{"formula": "La2MgCoO6", "sg": "P2_1/c", "case": "double counting: fixed, kelvin: 600", "xc": "PBEsol+DMFT at 600 K with a fixed double counting, paramagnetic", "largest long-time local moment (z component, paramagnetic DMFT) [μB]": 1.0, "highest DMFT-calculated instantaneous local moment along the quantization axis [μB]": 1.54}
{"formula": "CuO", "sg": "P6222", "case": "double counting: following, kelvin: 600", "xc": "PBEsol+DMFT at 600 K, paramagnetic", "largest long-time local moment (z component, paramagnetic DMFT) [μB]": 0.8, "highest DMFT-calculated instantaneous local moment along the quantization axis [μB]": 0.94}
{"formula": "pyrite-type NiS2", "case": "double counting: fixed, kelvin: 600", "xc": "PBEsol+DMFT at 600 K with a fixed double counting, paramagnetic", "largest long-time local moment (z component, paramagnetic DMFT) [μB]": 0.5, "highest DMFT-calculated instantaneous local moment along the quantization axis [μB]": 1.14}
{"formula": "KMnO2", "sg": "Pmmn", "case": "double counting: following, kelvin: 600", "xc": "PBEsol+DMFT at 600 K, paramagnetic", "largest long-time local moment (z component, paramagnetic DMFT) [μB]": 3.9, "highest DMFT-calculated instantaneous local moment along the quantization axis [μB]": 4.00}
{"formula": "KCrCl3", "sg": "C2/c", "case": "double counting: following, kelvin: 600", "xc": "PBEsol+DMFT at 600 K, paramagnetic", "largest long-time local moment (z component, paramagnetic DMFT) [μB]": 3.9, "highest DMFT-calculated instantaneous local moment along the quantization axis [μB]": 3.99}
{"formula": "Rb2CrI4", "sg": "Cmce", "case": "double counting: following, kelvin: 600", "xc": "PBEsol+DMFT at 600 K, paramagnetic", "largest long-time local moment (z component, paramagnetic DMFT) [μB]": 4.1, "highest DMFT-calculated instantaneous local moment along the quantization axis [μB]": 4.15}
{"formula": "CoGaAlO4", "sg": "Imma", "case": "double counting: following, kelvin: 600", "xc": "PBEsol+DMFT at 600 K, paramagnetic", "largest long-time local moment (z component, paramagnetic DMFT) [μB]": 2.9, "highest DMFT-calculated instantaneous local moment along the quantization axis [μB]": 2.90}
{"formula": "MnNbI6", "sg": "P312", "case": "double counting: following, kelvin: 600", "xc": "PBEsol+DMFT at 600 K, paramagnetic", "largest long-time local moment (z component, paramagnetic DMFT) [μB]": 4.8, "highest DMFT-calculated instantaneous local moment along the quantization axis [μB]": 4.82}
{"formula": "MnAs2O4", "sg": "P2_1", "case": "double counting: following, kelvin: 600", "xc": "PBEsol+DMFT at 600 K, paramagnetic", "largest long-time local moment (z component, paramagnetic DMFT) [μB]": 4.8, "highest DMFT-calculated instantaneous local moment along the quantization axis [μB]": 4.86}
{"formula": "La2CoRuO6", "sg": "R-3", "case": "double counting: fixed, kelvin: 600", "xc": "PBEsol+DMFT at 600 K with a fixed double counting, paramagnetic", "largest long-time local moment (z component, paramagnetic DMFT) [μB]": 2.7, "highest DMFT-calculated instantaneous local moment along the quantization axis [μB]": 2.78}
{"formula": "VBr3", "sg": "P-1", "case": "u: 6.4, double counting: following, kelvin: 600", "xc": "PBEsol+DMFT at 600 K with U = 6.4 eV, paramagnetic", "largest long-time local moment (z component, paramagnetic DMFT) [μB]": 2.1, "highest DMFT-calculated instantaneous local moment along the quantization axis [μB]": 2.32}
{"formula": "CsCrF3", "sg": "P3_121", "case": "double counting: following, kelvin: 600", "xc": "PBEsol+DMFT at 600 K, paramagnetic", "largest long-time local moment (z component, paramagnetic DMFT) [μB]": 3.9, "highest DMFT-calculated instantaneous local moment along the quantization axis [μB]": 3.95}
{"formula": "Li2NiAlO4", "sg": "P-1", "case": "double counting: fixed, kelvin: 600", "xc": "PBEsol+DMFT at 600 K with a fixed double counting, paramagnetic", "largest long-time local moment (z component, paramagnetic DMFT) [μB]": 1.0, "highest DMFT-calculated instantaneous local moment along the quantization axis [μB]": 1.34}
{"formula": "Li2CoTcO4", "sg": "C2", "case": "double counting: following, kelvin: 600", "xc": "PBEsol+DMFT at 600 K, paramagnetic", "largest long-time local moment (z component, paramagnetic DMFT) [μB]": 2.8, "highest DMFT-calculated instantaneous local moment along the quantization axis [μB]": 2.87}
{"formula": "SrCrF4", "sg": "I4/mcm", "case": "double counting: following, kelvin: 600", "xc": "PBEsol+DMFT at 600 K, paramagnetic", "largest long-time local moment (z component, paramagnetic DMFT) [μB]": 3.9, "highest DMFT-calculated instantaneous local moment along the quantization axis [μB]": 3.95}
{"formula": "CuMn2F6", "sg": "C2/m", "case": "double counting: following, kelvin: 600", "xc": "PBEsol+DMFT at 600 K, paramagnetic", "largest long-time local moment (z component, paramagnetic DMFT) [μB]": 4.9, "highest DMFT-calculated instantaneous local moment along the quantization axis [μB]": 4.92}
{"formula": "Li2Mn3F12", "sg": "P312", "case": "double counting: following, kelvin: 600", "xc": "PBEsol+DMFT at 600 K, paramagnetic", "largest long-time local moment (z component, paramagnetic DMFT) [μB]": 4.9, "highest DMFT-calculated instantaneous local moment along the quantization axis [μB]": 4.88}
{"formula": "CuSO4", "sg": "P4/n", "case": "double counting: following, kelvin: 600", "xc": "PBEsol+DMFT at 600 K, paramagnetic", "largest long-time local moment (z component, paramagnetic DMFT) [μB]": 0.9, "highest DMFT-calculated instantaneous local moment along the quantization axis [μB]": 0.94}
{"formula": "CsFeSnS3", "sg": "Fmm2", "case": "double counting: fixed, kelvin: 600", "xc": "PBEsol+DMFT at 600 K with a fixed double counting, paramagnetic", "largest long-time local moment (z component, paramagnetic DMFT) [μB]": 2.6, "highest DMFT-calculated instantaneous local moment along the quantization axis [μB]": 2.91}
{"formula": "dolomite-type LuCr(BO3)2", "case": "u: 5.8, double counting: following, kelvin: 600", "xc": "PBEsol+DMFT at 600 K with U = 5.8 eV, paramagnetic", "largest long-time local moment (z component, paramagnetic DMFT) [μB]": 3.0, "highest DMFT-calculated instantaneous local moment along the quantization axis [μB]": 3.10}
{"formula": "Cu2NiSn3S8", "sg": "R-3m", "case": "double counting: fixed, kelvin: 600", "xc": "PBEsol+DMFT at 600 K with a fixed double counting, paramagnetic", "largest long-time local moment (z component, paramagnetic DMFT) [μB]": 1.2, "highest DMFT-calculated instantaneous local moment along the quantization axis [μB]": 1.39}
{"formula": "colquiriite-type LiSrCrF6", "case": "double counting: following, kelvin: 600", "xc": "PBEsol+DMFT at 600 K, paramagnetic", "largest long-time local moment (z component, paramagnetic DMFT) [μB]": 2.9, "highest DMFT-calculated instantaneous local moment along the quantization axis [μB]": 3.01}
{"formula": "TlCrCl3", "sg": "C2/c", "case": "double counting: following, kelvin: 600", "xc": "PBEsol+DMFT at 600 K, paramagnetic", "largest long-time local moment (z component, paramagnetic DMFT) [μB]": 3.9}
{"formula": "MgMn2Cl6", "sg": "C2/m", "case": "double counting: following, kelvin: 600", "xc": "PBEsol+DMFT at 600 K, paramagnetic", "largest long-time local moment (z component, paramagnetic DMFT) [μB]": 4.9, "highest DMFT-calculated instantaneous local moment along the quantization axis [μB]": 4.87}
{"formula": "LaCrSbO6", "sg": "C2", "case": "double counting: following, kelvin: 600", "xc": "PBEsol+DMFT at 600 K, paramagnetic", "largest long-time local moment (z component, paramagnetic DMFT) [μB]": 2.0, "highest DMFT-calculated instantaneous local moment along the quantization axis [μB]": 2.33}
{"formula": "CsCoCl4", "sg": "I4_1/a", "case": "double counting: fixed, kelvin: 600", "xc": "PBEsol+DMFT at 600 K with a fixed double counting, paramagnetic", "largest long-time local moment (z component, paramagnetic DMFT) [μB]": 2.8, "highest DMFT-calculated instantaneous local moment along the quantization axis [μB]": 2.89}